Q: What does HSE06 ΔSCF on r2SCAN+rVV10 geometries give for a Cl atom (in Cl5Si2; bonded to Si; one of 4 alike) of reacted Si2Cl6 (split into Cl5FSi2 (with F from the slab, on Hf) and Cl (on Hf)) on amorphous HfO2 with 6.7 F per nm² (coverage 0.84 per nm²) (remark: its lab check passed, but had no case like this; one small patch, and a learned potential made the glass; the surface is metastable, as it has a lower form; other products may be lower)?
A: The core-level Cl 2p3/2 binding energy (from the vacuum level of the adsorbate-free surface, calibrated to one measured line) is 206.19 eV.

Q: What does r²SCAN give for an O atom (bonded to 1 In, 1 Ga and 2 Zn; 3.38 Å from the defect) at an O vacancy (charge +2; the missing O was bonded to 4 Zn; nearest metals Zn at 2.0 Å, Zn at 2.1 Å, Zn at 2.1 Å, Zn at 2.3 Å and Ga at 3.3 Å) in amorphous In-Ga-Zn-O (In:Ga:Zn = 5:1:6) (remark: such values missed their lab check; a learned potential made the glass; the sign means little, as η is near 1)?
A: The quadrupole coupling C_Q of ¹⁷O is 1.32 MHz and the field-gradient asymmetry η is 0.93.

Task: estimate the RPBE//rev-vdW-DF2 result for the Ta adatom on Cl-precovered, Si-terminated TaSi2(10-12) (5.2 Cl/nm²) (in-plane cell area 1.53 nm²) (remark: the same calculation in rev-vdW-DF2 missed its lab check on clean surfaces; the surface itself rearranges).
Answer: formation energy (against Ta(s)) 1.50 eV and change in adsorption energy from the clean surface (positive if weaker) 0.76 eV

Q: What does r2SCAN+rVV10 give for the removal of one surface atom as Ag(g) on initially bare Ag(111), after adsorbing 6.9 S per nm² (0.86 nm² cell) (remark: not checked against measurements; a rebuilt layer, which a real surface needn't reach; an upper bound)?
A: The removal energy (at the easiest site found, with any ligands taken from the surface) is 3.19 eV.